Crystal & Space group & Case & Method & Remark & Result \\
\hline
RbAlO2 & Fd-3m & - & WC & - & theoretical band gap Eg 3.37 eV \\
CoNiAl2 & P4/mmm & ε_biax = +3% in the (001) plane & LDA & doubtful: the smearing may have much effect on the result & DOS spin polarization near EF 5.29 %; maximum site-projected spin moment 0.148 Bohr magnetons \\
Pd2NCl & P-4m2 & - & GGA-PBEsol & without LO-TO splitting & highest Γ-point phonon frequency 713 1/cm \\
AlInMnNi & P4/mmm & - & GGA-PBE & - & atomic volume 14.6 A^3/atom \\